First-principles data

Formula & Symmetry & Method & Remark & Energy of mixing ΔE_mix (reference states: KCuCl₂ and RbCuCl₂, both in space group R-3m) [meV atom⁻¹] \\
\hline
RbK₂Cu₃Cl₆ & C2/m & HISS & doubtful: it includes the strain energy of another functional's geometry & 0.416 \\